According to GGA-PBEsol, BaIrNiAg (space group R3m) has a computed VBM–CBM gap of 0.00 eV.
At the DFT-LDA level, TlMgGaI2Br4 (space group C2) shows a computed VBM–CBM gap of 1.40 eV.
According to GGA-PBEsol, tetragonal YAlO2S (space group No. 99) has a conduction-band effective mass of 0.44 m0.
According to r2SCAN meta-GGA, MgHg3S4 (space group P-4m2) (remark: without LO-TO splitting) has a highest-frequency Γ mode without LO–TO splitting of 344 cm⁻¹.
At the SevenNet-0 (machine-learned potential) level, orthorhombic ordered In0.4Al0.6As0.6Sb0.4 (space group No. 44) shows a cell volume per atom of 28.3 Å^3/atom.
According to SevenNet-0 (machine-learned potential), rhombohedral ordered Ga0.5In0.5S0.5Se0.5 (space group No. 160) has a cell volume per atom of 23.3 Å^3/atom.
According to DFT-LDA, tetragonal LiYS2 (space group No. 141) (+1.6% (001) biaxial strain) has a cell volume per atom of 19.7 Å^3/atom.
At the r²SCAN+rVV10 level, monoclinic MoTlOCl4 (space group No. 5) (+0.75% (100) biaxial strain) shows a magnetic moment per atom of 0.14 Bohr magnetons per atom.
At the MACE-MPA-0 (machine-learned potential) level, rhombohedral Cd2Mg5O7 (space group No. 160) shows a C44 of 21.01 GPa, a Poisson's ratio (Hill) of 0.350, a longitudinal acoustic velocity (polycrystalline average) of 5.876 km s⁻¹, a transverse wave speed c_T in a polycrystalline solid of 2.821 km s⁻¹ and a θ_D from elastic constants of 396.9 K.
At the HSE06 hybrid DFT level, trigonal ordered Mg0.5Zn0.5S0.75Se0.25 (space group No. 156) (uniaxial strain ε = -1% along [11-20]) shows a computed VBM–CBM gap of 2.92 eV.
At the rVV10 level, monoclinic Zr3S4Se2 (space group No. 12) shows a cell volume per atom of 24.2 Å^3/atom.
According to r2SCAN meta-GGA, MnCu8 (space group I4/mmm) (remark: not the ground state) has a N(E) within ~0.2 eV of E_F of 0.344 states/eV per atom, a spin polarization ratio near the Fermi energy of -18.51 % and a max. atomic spin moment m_s of 4.034 Bohr magnetons.